DFT results

Compound  Symmetry  System  Theory  Remark  Electron effective mass m* [m0]  observed
CuFeBr2I2  P1  -2% biaxial strain in the (010) plane  hybrid DFT (HSE06)  doubtful  6.44  -
keatite (SiO₂)  -  -1.5% strain applied along the [110] axis  DFT (r2SCAN)  -  0.53  SiO2 (amorphous): electron mass 0.5 m_e (film, tunnelling effective mass, thermally grown thin oxide, Fowler-Nordheim tunnelling)
VS₂H  R3m, No. 160  in the unit cell of TaS₂H  rMS-RPBEl  -  1.43  -
CsRb₃P₂Br₁₀  Pmm2, No. 25  at p = 0.5 GPa  DFT (PBEsol)  doubtful  0.59  -
ScCuS2  R-3m  -  DFT (r2SCAN)  -  0.75  -
AsN₂F₅  Immm, No. 71  -  DFT (LDA)  -  1.76  -
potassium gold cadmium sulfide (KAuCdS₂)  P2/c, No. 13  -0.5% strain applied along the [100] axis  DFT (PBEsol)  -  0.41  -
tantalum cobalt silicide (TaCoSi)  F4̄3m, No. 216  -  DFT (PBEsol)  -  1.49  -
C₁₆H₁₁N₃  P1̄, No. 2  at p = 1 GPa  rVV10  doubtful  5.24  -
CdSiO₃  Pmma, No. 51  -  SOGGA  -  0.36  -
C2Br3N  P21/c  at 1.5 GPa  DFT (LDA)  -  1.75  -
cadmium mercury sulfide (Cd₃Hg₂S₅)  Imm2, No. 44  -  DFT (PBEsol)  doubtful: the gap is so narrow that the bands may be inverted  0.04  -
vanadium niobium oxide (VNbO₅)  P4/nmm, No. 129  -  r²SCAN+rVV10  doubtful  1.56  -
MgZn₃Hg₂S₂Se₄  Cm, No. 8  -  DFT (r2SCAN)  -  0.12  -
SbInO₃  Cm, No. 8  -  OFR2  -  0.45  -
ZnIn₄P₄Se  R3m, No. 160  (0001)-plane biaxial strain: +0.8%  DFT (PBEsol)  -  0.05  -
Ba2SrCaP2O  Cmcm  -  DFT (r2SCAN)  -  0.27  -
aluminum gallium nitride (AlGaN₂)  P3m1, No. 156  at p = 3 GPa  mBJ  -  0.29  -
In2Al2B3N7  Imm2  -  DFT (r2SCAN)  -  0.34  -
sodium iron aluminum hydride (NaFeAlH₆)  P312, No. 149  -  DFT (PBEsol)  -  1.06  -
Ir2BiAsS2  P21  -  mBJ  -  0.78  -
Li2InBS4  I-4  -  DFT (r2SCAN)  -  0.45  -
vacancy-ordered double perovskite Rb₂SeBr₆  -  at p = 2 GPa  hybrid DFT (HSE06)  -  0.32  -
Pb₅S₂SeTe₂  I4mm, No. 107  -  mTASK  -  0.91  -